PtHgF6 (platinum mercury fluoride) [R-3, rhombohedral], uniaxial strain ∥ [0001]: +1.6%, transverse dimensions constant; DD-RSH-CAM; theoretical minimum direct band gap 6.046 eV
Sr2Ca2AsBiO [I4mm, tetragonal], (110) biaxial strain, ε∥ = +3%, ε⊥ = 0; HSE06; theoretical minimum direct band gap 1.691 eV; median photon energy hν for optical transitions 4.269 eV
C5H10N2O5 [C2/c]; evGW0@r2SCAN; theoretical minimum direct band gap 8.746 eV
Ca3YNP2 [Immm], on the lattice of Ca3LaNP2; HSEsol; theoretical minimum direct band gap 1.706 eV
sulfur (S) [P21/c, monoclinic], under biaxial strain of +2% in the (010) plane; GW (G0W0 from PBEsol); theoretical minimum direct band gap 3.591 eV
Pb5Se3Te2 [C2/m], at 1.5 GPa; LAK; theoretical minimum direct band gap 1.008 eV
C5H13N3O3 [P-1, triclinic], under biaxial strain of -1% in the (001) plane; HSE06+D3(BJ); theoretical minimum direct band gap 5.809 eV; energy difference ΔE with respect to the unstrained lattice 0.257 meV/atom; mean in-plane stress σ∥ (positive = tensile) -0.411 GPa
Sr2Ba2Sb2O [I4/mmm, tetragonal]; r2SCAN; theoretical minimum direct band gap 0.875 eV
Pb2ScBiO6 (lead scandium bismuth oxide) [R-3, rhombohedral], uniaxial strain ∥ [0001]: +1.5%, transverse dimensions constant; HSE12; theoretical minimum direct band gap 3.142 eV
Pt3NiS8 (platinum nickel sulfide) [R-3m, rhombohedral]; OFR2; theoretical minimum direct band gap 0.482 eV
Ga6P2AsSb3 [P3m1, trigonal]; r2SCAN0 (remark: doubtful); theoretical minimum direct band gap 0.627 eV
Sc3Ga2Al2N7 [R3m], -1.2% uniaxial strain along [11-20]; r2SCAN0; theoretical minimum direct band gap 3.379 eV